Calculated properties

Ca2TeF2 [P-3m1, No. 164] was studied in r²SCAN, where its shear modulus equals 28 GPa and its Young's modulus equals 72 GPa.
Within GGA-PBEsol, CdTi3N [Pm-3m, No. 221] is found to have a shear modulus of 91 GPa and a Young's modulus of 231 GPa.
Within r²SCAN+rVV10, Ga2MgSiP4 [I-42m, No. 121] is found to have a shear modulus of 47 GPa and a Young's modulus of 118 GPa.
Within r²SCAN, BeTb2Ge2 [P4/mbm, No. 127] is found to have a shear modulus of 46 GPa and a Young's modulus of 117 GPa.
Within r²SCAN, CdGe3Te4 [R3m, No. 160] is found to have a shear modulus of 19 GPa and a Young's modulus of 47 GPa.
Within r²SCAN, Ca2OCl2 [P21/c, No. 14] is found to have a shear modulus of 17 GPa and a Young's modulus of 47 GPa.
Within r²SCAN, kesterite SnZnAg2Te4 is found to have a shear modulus of 16 GPa and a Young's modulus of 42 GPa.
Zr2FeNiSb2 [I-42d] was studied in r²SCAN, where its shear modulus equals 81 GPa and its Young's modulus equals 204 GPa.
V6Cd3HgAg2Sr4O24 [C2/c, No. 15] was studied in r²SCAN, where its shear modulus equals 31 GPa and its Young's modulus equals 85 GPa.
Ba3ZnSb2O9 [P-3m1] was studied in r²SCAN, where its shear modulus equals 77.3 GPa and its Young's modulus equals 196 GPa.
Within GGA-PBEsol, Nb3TiO [P4/nmm, No. 129] is found to have a shear modulus of 46 GPa and a Young's modulus of 128 GPa.
Within r²SCAN+U, Na6Fe3P4O16 [P-1, No. 2] is found to have a shear modulus of 29 GPa and a Young's modulus of 78 GPa.
Within r²SCAN+rVV10, MoTeCl3O2F3 [Cm, No. 8] is found to have a shear modulus of 13 GPa and a Young's modulus of 32 GPa.
Within r²SCAN+U, PtFeAgO4 [P2/m, No. 10] is found to have a shear modulus of 25 GPa and a Young's modulus of 69 GPa.
Pd3B [Pnma, No. 62] was studied in r²SCAN, where its shear modulus equals 56 GPa and its Young's modulus equals 154 GPa.
TiYN2 [R-3m, No. 166] was studied in r²SCAN, where its shear modulus equals 156 GPa and its Young's modulus equals 379 GPa.